{"formula": "triclinic C₁₀H₈Br₂Cl₂N₂Pd", "sg": "P1̄", "case": "at 1 GPa", "xc": "HSE06+D3(BJ)", "wavenumber of the lowest-lying optical phonon at the Brillouin zone centre (negative if imaginary) [cm-1]": 46.45}
{"formula": "SrCdSSe", "sg": "R3m", "xc": "MACE-MPA-0 (machine-learned potential)", "wavenumber of the lowest-lying optical phonon at the Brillouin zone centre (negative if imaginary) [cm-1]": 59.32}
{"formula": "trigonal Co₇SnAl₄", "sg": "P3̄m1", "xc": "SevenNet-l3i5 (machine-learned potential)", "wavenumber of the lowest-lying optical phonon at the Brillouin zone centre (negative if imaginary) [cm-1]": 74.14}
{"formula": "cubic CrFeSi₂", "sg": "Fm3̄m", "xc": "DFT-PBEsol", "wavenumber of the lowest-lying optical phonon at the Brillouin zone centre (negative if imaginary) [cm-1]": 174.5}
{"formula": "rhombohedral SrMgS₂O₈", "sg": "R3̄", "xc": "DFT-PBEsol", "wavenumber of the lowest-lying optical phonon at the Brillouin zone centre (negative if imaginary) [cm-1]": 96.20}
{"formula": "cubic Nb₂TaMo", "sg": "Fm3̄m", "xc": "SevenNet-l3i5 (machine-learned potential)", "wavenumber of the lowest-lying optical phonon at the Brillouin zone centre (negative if imaginary) [cm-1]": 120.7}
{"formula": "tetragonal FrLiHgS₂", "sg": "I4̄m2", "xc": "PET-MAD-S 1.6 (machine-learned potential)", "wavenumber of the lowest-lying optical phonon at the Brillouin zone centre (negative if imaginary) [cm-1]": 40.98}
{"formula": "tetragonal V₂PdCu", "sg": "P4/mmm", "xc": "DFT-PBEsol", "wavenumber of the lowest-lying optical phonon at the Brillouin zone centre (negative if imaginary) [cm-1]": 130.4}
{"formula": "tetragonal Ca₂Cu₂CoO₂S₂", "sg": "I4/mmm", "xc": "MACE-MPA-0 (machine-learned potential)", "remark": "doubtful: it relaxed to a cell whose proportions differ from the given one's by over 8%", "wavenumber of the lowest-lying optical phonon at the Brillouin zone centre (negative if imaginary) [cm-1]": 64.21}
{"formula": "orthorhombic TiCo₆Al₅", "sg": "Cmmm", "xc": "EAM (force field)", "wavenumber of the lowest-lying optical phonon at the Brillouin zone centre (negative if imaginary) [cm-1]": -33.05}
{"formula": "trigonal Fe₂Co₉Pd", "sg": "P3m1", "xc": "EAM (force field)", "wavenumber of the lowest-lying optical phonon at the Brillouin zone centre (negative if imaginary) [cm-1]": 31.07}
{"formula": "hexagonal LaCuGe", "sg": "P6̄m2", "case": "-0.75% (0001) biaxial strain", "xc": "vdW-DF3-opt1", "wavenumber of the lowest-lying optical phonon at the Brillouin zone centre (negative if imaginary) [cm-1]": 94.97}
{"formula": "tetragonal YFe₂Sn₂", "sg": "I4/mmm", "xc": "PET-OMat-S (machine-learned potential)", "wavenumber of the lowest-lying optical phonon at the Brillouin zone centre (negative if imaginary) [cm-1]": -41.64}
{"formula": "tetragonal Ba₂ZrPbO₆", "sg": "P4/mmm", "xc": "MACE-MPA-0 (machine-learned potential)", "wavenumber of the lowest-lying optical phonon at the Brillouin zone centre (negative if imaginary) [cm-1]": 62.80}
{"formula": "rhombohedral MnCr₂PbSe₆", "sg": "R3", "xc": "MACE-MPA-0 (machine-learned potential)", "wavenumber of the lowest-lying optical phonon at the Brillouin zone centre (negative if imaginary) [cm-1]": 52.44}
{"formula": "AgInSn", "sg": "C2/m", "xc": "PET-OMat-S (machine-learned potential)", "remark": "doubtful: it relaxed to a cell whose proportions differ from the given one's by over 8%", "wavenumber of the lowest-lying optical phonon at the Brillouin zone centre (negative if imaginary) [cm-1]": 32.62}
{"formula": "cubic RhCoZnAl", "sg": "F4̄3m", "xc": "MACE-MPA-0 (machine-learned potential)", "wavenumber of the lowest-lying optical phonon at the Brillouin zone centre (negative if imaginary) [cm-1]": 193.2}
{"formula": "C32H22Br2O2", "sg": "P-1", "case": "at 2 GPa", "xc": "rVV10", "wavenumber of the lowest-lying optical phonon at the Brillouin zone centre (negative if imaginary) [cm-1]": 39.60}
{"formula": "tetragonal Pb₄CdS₃Se₂", "sg": "I4/mmm", "xc": "MACE-MPA-0 (machine-learned potential)", "wavenumber of the lowest-lying optical phonon at the Brillouin zone centre (negative if imaginary) [cm-1]": -84.45}
{"formula": "triclinic GaSeS", "sg": "P1", "xc": "DFT-PBEsol", "wavenumber of the lowest-lying optical phonon at the Brillouin zone centre (negative if imaginary) [cm-1]": 63.39}
{"formula": "monoclinic Sr₂SnPbO₆", "sg": "C2/m", "xc": "MACE-MPA-0 (machine-learned potential)", "wavenumber of the lowest-lying optical phonon at the Brillouin zone centre (negative if imaginary) [cm-1]": 66.82}
{"formula": "KLi3Ta4O12", "sg": "Im-3", "xc": "DFT-PBEsol", "wavenumber of the lowest-lying optical phonon at the Brillouin zone centre (negative if imaginary) [cm-1]": 55.28, "⟨ε∞⟩": 5.595, "zero-frequency electronic refractive index (directional average)": 2.365, "refractive index difference ne − no": 0.000}
{"formula": "orthorhombic Nb₈Pd", "sg": "Fmmm", "xc": "GFN1-xTB (tight binding)", "wavenumber of the lowest-lying optical phonon at the Brillouin zone centre (negative if imaginary) [cm-1]": 52.37}
{"formula": "rhombohedral ScZrP₂", "sg": "R3̄m", "xc": "N12", "wavenumber of the lowest-lying optical phonon at the Brillouin zone centre (negative if imaginary) [cm-1]": 189.6}
{"formula": "HfTiZn4Al6", "sg": "I-42m", "xc": "DFT-PBEsol", "wavenumber of the lowest-lying optical phonon at the Brillouin zone centre (negative if imaginary) [cm-1]": 92.42}
{"formula": "tetragonal Co₃Al₄", "sg": "I4/mmm", "xc": "DFT-PBEsol", "wavenumber of the lowest-lying optical phonon at the Brillouin zone centre (negative if imaginary) [cm-1]": 133.5}
{"formula": "orthorhombic ordered Ge₀.₅Si₀.₅O₂", "sg": "Cmmm", "xc": "DFT-r2SCAN", "wavenumber of the lowest-lying optical phonon at the Brillouin zone centre (negative if imaginary) [cm-1]": 195.7, "⟨ε∞⟩": 3.608, "zero-frequency electronic refractive index (directional average)": 1.899}
{"formula": "monoclinic Mn₃Fe₃Pt₂Ni₄", "sg": "P2/m", "xc": "SevenNet-l3i5 (machine-learned potential)", "remark": "doubtful: it relaxed to a cell whose proportions differ from the given one's by over 8%", "wavenumber of the lowest-lying optical phonon at the Brillouin zone centre (negative if imaginary) [cm-1]": 67.59}
{"formula": "orthorhombic YNi₂C₂", "sg": "Fddd", "xc": "DFT-PBEsol", "wavenumber of the lowest-lying optical phonon at the Brillouin zone centre (negative if imaginary) [cm-1]": 38.39}
{"formula": "rhombohedral BaCaIr₃Rh", "sg": "R3̄m", "xc": "PET-MAD-S 1.6 (machine-learned potential)", "wavenumber of the lowest-lying optical phonon at the Brillouin zone centre (negative if imaginary) [cm-1]": 21.93}
{"formula": "monoclinic CoNi₄Si₁₀", "sg": "C2/m", "xc": "PET-OMat-S (machine-learned potential)", "wavenumber of the lowest-lying optical phonon at the Brillouin zone centre (negative if imaginary) [cm-1]": 108.9}
{"formula": "Pd5TlSb", "sg": "P4/mmm", "xc": "PET-OMAD-S (machine-learned potential)", "wavenumber of the lowest-lying optical phonon at the Brillouin zone centre (negative if imaginary) [cm-1]": 82.01}